DFT results

theta-alumina, diffusion of interstitial Na, path: the lowest for long-range travel along one line, charge +1 | r2SCAN (remark: a rival form or path lies close; not checked against measurements) | ΔP_min, lowest principal value of the transition-state elastic dipole tensor less the orientational average of the ground-state one (P > 0 for expansion): -1.2 eV | intermediate principal value of the saddle-point elastic dipole tensor relative to the orientation-averaged ground state (positive = expansive): 2.8 eV | largest eigenvalue of ΔP_ij = P_ij(saddle) − ⟨P_ij(ground state)⟩ averaged over orientations (positive for lattice expansion): 3.7 eV
non-crystalline Si3N4 with 4.3 surface NH2 and 4.3 surface NH per square nanometer, reaction NH2* + CF3C2H4SH → C3H4F3S* + NH3, 1.16 nm² cell, gas at 10 Pa | transition-state theory on r2SCAN+rVV10 (remark: this method missed its lab check on sticking probabilities; its edge-sharing tetrahedra may be unusually reactive; one patch of a glass that a learned potential made; the slab has a lower form) | base-10 logarithm of the per-site net rate in s⁻¹ at 150 °C, assuming no competing reactions: -5.2 | base-10 logarithm of the per-site net rate in s⁻¹ at 250 °C, assuming no competing reactions: -4.6 | base-10 logarithm of the per-site net rate in s⁻¹ at 350 °C, assuming no competing reactions: -4.1 | base-10 logarithm of the per-site net rate in s⁻¹ at 450 °C, assuming no competing reactions: -3.8
isolated neutral H–Nb atom pair, lowest electronic state found | scalar-relativistic r2SCAN | highest occupied one-electron energy level at an internuclear separation of 0.05 Å: -4.69 eV | highest occupied one-electron energy level at an internuclear separation of 0.07 Å: -4.66 eV | highest occupied one-electron energy level at an internuclear separation of 0.1 Å: -4.61 eV | highest occupied one-electron energy level at an internuclear separation of 0.125 Å: -4.56 eV | highest occupied one-electron energy level at an internuclear separation of 0.15 Å: -4.54 eV | highest occupied one-electron energy level at an internuclear separation of 0.2 Å: -4.54 eV
the gas-phase dissociative electron attachment e⁻ + Au(CO) → Au⁻ + CO | r2SCAN-D4//ωB97X-D3(BJ) (remark: not checked against measurements) | reaction threshold energy from thermochemistry at 0 K: -1.17 eV
amorphous InGaZnO4 of low density (4.75 g/cm³), Ga atom (bonded to 4 O at 1.81 to 1.90 Å) (the higher in coupling of 2 such), defect-free, quenched sample 1 | HSE06 on r2SCAN geometries (remark: such values missed their lab check; a learned potential made the glass; the sign means little, as η is near 1) | ⁷¹Ga NMR quadrupolar coupling parameter C_Q: 18.5 MHz
gas-phase dissociation IrCp(CO)(NH3) → IrCp(CO) + NH3 | PBE0-D3(BJ)//ωB97X-D3(BJ) (remark: not checked against measurements; a ground state's spin is unsure) | D_0: 1.53 eV
F at 6.9 atoms per nm² sandwiched by CsCl-type NiAl(110) on either side, listed from the bottom up, close-packed rows parallel | r2SCAN (remark: an idealized interface; a lower structure may exist) | average Bader charge per F atom in the interlayer: -1.00 e | shortest F-Al contact: 1.82 Å | shortest F-Ni contact: 2.42 Å
gas-phase EI fragmentation pathway GeF(NH2)3 + e⁻ → [GeF(NH2)2]⁺ + NH2 + 2e⁻ | B2GP-PLYP-D3(BJ)//ωB97X-D3(BJ) (remark: not checked against measurements) | reaction threshold energy from thermochemistry at 0 K: 10.85 eV
c-silicon, pair made of an interstitial F atom and a substitutional Au dopant (F_i–Au_Si), charge -1, spin 1/2, about Cs symmetry, nucleus: Si with 4 Si at 2.34 to 2.36 Å, 7.75 Å from the atom with the most spin, mean of 2 alike | DD-PBE0 on HSE06 geometries (remark: sensitive to the k-mesh; the isotropic part lacks core polarization) | Fermi-contact hyperfine coupling a for silicon-29: -12.8 MHz | b(²⁹Si) (A∥ = a + 2b): -2.01 MHz
wurtzite gallium nitride in #186, Ru substitutional on Ga (Ru_Ga), net spin 1 μB at charge 0 and 2 μB at charge -1, in a metastable form at charge -1 | HSE06 (remark: such values missed their lab check) | relaxation energy in charge state 0, from the equilibrium geometry of charge state -1: 0.64 eV | S_HR in charge state 0, from the geometry of charge state -1: 12 | effective harmonic phonon energy of the q = 0 potential energy curve in the 0/-1 configuration coordinate diagram: 47 meV | relaxation energy in charge state -1, from the equilibrium geometry of charge state 0: 0.62 eV | S_HR in charge state -1, from the geometry of charge state 0: 12 | effective harmonic phonon energy of the q = -1 potential energy curve in the 0/-1 configuration coordinate diagram: 44 meV
polar orthorhombic (Pca21) HfO2 with Y on 12.5% of the cation sites and Ta on 12.5% of the cation sites, stress-free, one quasi-random Hf24Y4Ta4O64 cell | r2SCAN | ⟨ε^S⟩, static relative permittivity: 23.4 | clamped static relative permittivity along a (long axis): 20.4 | static dielectric constant along b at fixed strain: 25.8 | ε_c at fixed strain (static, polar axis): 24.1
atomic Ir adsorbed on Ir(111) precovered with 9.7 Zn per nm², 1.03 nm² cell | RPBE//rev-vdW-DF2 (remark: the same calculation in rev-vdW-DF2 missed its lab check on clean surfaces) | formation energy relative to Ir(s): 0.82 eV | ΔE_ads relative to the clean surface (positive = weaker adsorption): -0.90 eV
a-In–Ga–Zn–O with cation ratio In:Ga:Zn = 1:1:2, Zn atom (bonded to 5 O at 1.94 to 2.18 Å), defect-free, quenched sample 4 | HSE06 on r2SCAN geometries (remark: such values missed their lab check; a learned potential made the glass) | ⁶⁷Zn quadrupolar coupling constant C_Q: -12.3 MHz
insertion Zn(CH3)2(g) + SiF2(g) → Zn(SiF2CH3)(CH3)(g) | transition-state theory with Eckart tunneling on ωB97M-V//ωB97X-D3(BJ) (remark: this method missed its lab check on rates; may be far slower at low pressure) | common logarithm of the limiting high-pressure reaction probability per collision at 100 °C: -6.2 | common logarithm of the limiting high-pressure reaction probability per collision at 200 °C: -5.9 | common logarithm of the limiting high-pressure reaction probability per collision at 300 °C: -5.7 | common logarithm of the limiting high-pressure reaction probability per collision at 400 °C: -5.5
rhombohedrally stacked bilayer MoSi2N4 (AbBcBbA–BcCaCcB), sites lettered from the bottom, anions in capitals, doped by two symmetric gates, carriers at 300 K, atoms held fixed | rev-vdW-DF2 with spin-orbit coupling (remark: not checked against measurements) | proportion of carriers residing in layer 1 from the bottom for a total sheet hole density of 3×10¹³ cm⁻²: 0.60 | proportion of carriers residing in layer 2 from the bottom for a total sheet hole density of 3×10¹³ cm⁻²: 0.40 | proportion of carriers residing in layer 1 from the bottom for a total sheet hole density of 1×10¹³ cm⁻²: 0.73 | proportion of carriers residing in layer 2 from the bottom for a total sheet hole density of 1×10¹³ cm⁻²: 0.27 | proportion of carriers residing in layer 1 from the bottom for a total sheet hole density of 0.3×10¹³ cm⁻²: 0.87 | proportion of carriers residing in layer 2 from the bottom for a total sheet hole density of 0.3×10¹³ cm⁻²: 0.13
free-standing rhombohedral (R3) HfO2(111) slab with 5 cation layers, indexed on a 5.1 × 5.1 × 5.1 Å cell, with 1 × (F⁻ added on the positive face and O replaced by F on the negative face) per 44 Å² cell | r2SCAN+rVV10 (remark: not checked against measurements; it may have no barrier to the lower form; only metastable) | average metal–fluorine bond distance for F bonded to 2 cations at the negatively poled surface: 2.15 Å | average Bader charge of F bonded to 2 cations at the negative polar face: -0.77 e | average metal–oxygen bond distance for O bonded to 2 cations at the negatively poled surface: 2.00 Å | average Bader charge of O bonded to 2 cations at the negative polar face: -1.27 e | average metal–oxygen bond distance for O bonded to 3 cations at the negatively poled surface: 2.13 Å | average Bader charge of O bonded to 3 cations at the negative polar face: -1.33 e
dissociation step *CH3N(C)CH → *CH3NC + *CH on the (110) facet of W | harmonic transition-state theory on optB88-vdW//rev-vdW-DF2 (remark: the same calculation in rev-vdW-DF2 missed its lab check on barriers) | log10(k_f/s⁻¹) at 200 °C: 8.6 | log10(k_f/s⁻¹) at 300 °C: 9.5 | log10(k_f/s⁻¹) at 400 °C: 10.1 | log₁₀(k_−1/s⁻¹), reverse step, per site with θ = 1 for each reacting adsorbate, T = 300 °C: -4.2
isolated neutral N–Rh atom pair, lowest electronic state found, relative to the separate atoms | scalar-relativistic CCSD(T) (remark: not checked against measurements) | E_int at R = 1 Å: 29.06 eV | E_int at R = 1.1 Å: 14.02 eV | E_int at R = 1.2 Å: 5.379 eV | E_int at R = 1.3 Å: 0.499 eV | E_int at R = 1.4 Å: -2.090 eV | E_int at R = 1.5 Å: -3.279 eV
octafluorocyclobutane adsorbed on Si0.5Ge0.5(100), with OH on each dimer's Si and H on its Ge, on alternate sides of the row, coverage 0.82 per nm², intact | ωB97M-V//r2SCAN+rVV10 (remark: not checked against measurements; one random arrangement of the alloy) | adsorbate binding energy E_b (more negative = stronger binding): -0.47 eV
V_Si near the interface of Si0.75Ge0.25 grown pseudomorphically on Si(001), 0.7 Å into the Si from interface 1, at a site bonded to 4 Si | HSE06 (remark: one site in one model; a nearby site is lower; a lower state of another sort isn't counted; this method missed its lab check) | defect transition level above the valence band of Si0.75Ge0.25 for charge 0 → -1, without lattice relaxation after the transition: 0.68 eV | relaxation energy after the vertical transition from charge 0 to -1: 0.22 eV | defect transition level above the valence band of Si0.75Ge0.25 for charge -1 → 0, without lattice relaxation after the transition: 0.31 eV | relaxation energy after the vertical transition from charge -1 to 0: 0.15 eV | configuration-coordinate difference ΔQ between the 0 and -1 charge states: 3.5 amu^½ Å
a-In–Ga–Zn–O with cation ratio In:Ga:Zn = 1:1:4, O atom (bonded to 4 Zn; 3.43 Å from the defect) at an O vacancy holding one H (charge +1; as H on metal; the missing O was bonded to 1 Ga and 2 Zn; nearest metals Ga at 1.7 Å, Zn at 1.9 Å, Zn at 2.9 Å, Ga at 3.4 Å and Zn at 3.4 Å) | r2SCAN (remark: not checked against measurements; a learned potential made the glass; without the cell's charged background, about 0.2 eV higher per unit of positive charge; with the core hole its sign may differ) | initial-state O 1s core-level shift (CLS) from the mean O binding energy in the defect-free film: 0.53 eV | initial-state O 1s core-level binding energy shift relative to the same atom in the defect-free structure: 0.12 eV
H interstitial in amorphous In-Ga-Zn-O (In:Ga:Zn = 1:2:1), charge -1, as a hydroxyl whose O is bonded to Zn at 1.98 Å, Zn at 2.07 Å, with the next O 1.7 Å from H | r2SCAN (remark: a learned potential made the glass; this method's wavenumbers just missed their lab check) | harmonic O–H bond-stretching wavenumber: 3501 cm^-1 | O-H bond length: 0.974 Å | QTAIM charge of H: 0.60 e
gaseous O2CH, name: the neutral radical of the formato ligand | ωB97X-D3(BJ) | minimum Hirshfeld charge on a single O atom: -0.24 e | max. Hirshfeld charge on one O atom: -0.07 e | Hirshfeld fragment charge q(CH): 0.31 e | min. Hirshfeld spin on one O atom: 0.07 | highest O Hirshfeld spin population: 0.72 | sum of Hirshfeld atomic spin populations over the CH group: 0.21
a-SiO2 (4.1 OH/nm²), reaction O-H* + Ru(C6H6)(chd) → O-Ru(C6H6)(chd·H)* (Ru(C6H6)(chd) = (benzene)(1,3-cyclohexadiene)ruthenium) at a full inhibitor layer of (dimethylamino)trimethylsilane (bound by SiMe3(NMe2) + H* → SiC3H9* + C2H7N; 2.8 per nm²), less one molecule per cell,, 1.45 nm² cell, gas at 10 Pa | transition-state theory on ωB97M-V//r2SCAN+rVV10 (remark: not checked against measurements; an unconfirmed saddle; one patch of a glass that a learned potential made; the product can fall back, so it assumes a further step that takes 1 s; the slab has a lower form; with estimated vibrations) | base-10 logarithm of the per-site net rate in s⁻¹ at 150 °C, assuming no competing reactions: -13.9 | base-10 logarithm of the per-site net rate in s⁻¹ at 250 °C, assuming no competing reactions: -14.2 | base-10 logarithm of the per-site net rate in s⁻¹ at 350 °C, assuming no competing reactions: -14.4
dissociation of adsorbed Mo(NH2)I into adsorbed Mo(NH2) and I on Mo/N-terminated β-Mo2N(001) | rev-vdW-DF2 (remark: this method puts whole depositions too far uphill; the program warned about an electronic state) | energy of reaction with all species adsorbed separately: 0.13 eV
Mo-Mo contact between bcc (110) faces with interfacial Si at 12.5 at/nm², listed from the bottom up, close-packed rows parallel | r2SCAN + Landauer transport (remark: this method missed its lab check on sharp joins of pure metals; an idealized interface; a lower structure may exist) | RA product: 1.52 fΩ m² | ⟨R⟩, average electron reflection probability: 63.8 % | areal Landauer conductance: 0.4187 ×10¹⁵ S/m²
Si32C16O48H32 model of organosilicate glass (SiCOH) in which one bridge in four is CH2, one CH4 molecule, at one cell's bottleneck, centred 1.63 Å from the nearest atom of the undisturbed glass, closest contact H to H 1.97 Å, at the transition state | r2SCAN+rVV10 (remark: the glass is a bond-switching model; one of the path's saddles is unconfirmed, so the barrier may be too low) | molecular Bader charge: 0.00 e | maximum bond length in the molecule: 1.091 Å | largest atomic displacement u_max (glass atoms only): 0.94 Å | glass deformation energy E_def: 0.28 eV
non-crystalline Ga-Zn oxide of metal composition Ga:Zn = 1:1, Zn atom (neighbours O at 1.89, 1.99 and 2.00 Å; nearest metal Zn at 2.85 Å; 2.96 Å from the defect) at an O vacancy (charge +1; the missing O was bonded to 2 Ga and 1 Zn; nearest metals Ga at 1.7 Å, Ga at 2.9 Å, Zn at 3.0 Å, Ga at 3.0 Å and Ga at 3.7 Å) | r2SCAN (remark: a learned potential made the glass; this form is never the stable one in HSE06) | integrated s spin density within the atom's PAW sphere: 0.001 electrons | p contribution to the atom's net spin in its projector augmented-wave (PAW) sphere: 0.000 electrons | spin-up minus spin-down d occupation in the atom's PAW sphere: 0.001 electrons
adsorbed copper cluster of 2 atoms on clean RuAl(110), unreacted with the surface | RPBE (remark: the same calculation in r2SCAN+rVV10 missed its lab check) | energy of the heaped or upright form less the flat-lying form: 1.57 eV
SnF4(001) facet, reaction SnCl* + F* + SiCl4(g) → SnCl2* + SiFCl3(g) at a top Sn atom (originally bonded to 6 F), 1.65 nm² cell | RPBE//r2SCAN+rVV10 (remark: not checked against measurements; a state may be metastable) | reaction energy of the ligand uptake step: -0.06 eV
gas-phase reaction Pb(OH)2 → Pb(OH) + OH | a collision-limit estimate on ωB97M(2)//PBE0-D3(BJ) (remark: not checked against measurements) | log10 of an upper bound on the high-pressure rate constant in s⁻¹ at 200 °C: -19.4 | log10 of an upper bound on the high-pressure rate constant in s⁻¹ at 300 °C: -13.0 | log10 of an upper bound on the high-pressure rate constant in s⁻¹ at 400 °C: -8.5
hydroxylated β-Ga2O3(010), with 5.8 terminal OH and 5.8 bridging OH per nm², reaction O-GaMe2* + N2O → O-GaMe(OMe)* + N2 (oxidant's insertion; following O-H* + GaMe3 → O-GaMe2* + CH4; the grafted Ga is bonded to one O and one OH of the surface), 1.37 nm² cell | transition-state theory on rev-vdW-DF2//r2SCAN+rVV10 (remark: not checked against measurements) | log10 k (s⁻¹) for barrier crossing from the adsorbed state, 300 °C: -3.7 | log10 k (s⁻¹) for barrier crossing from the adsorbed state, 400 °C: -1.2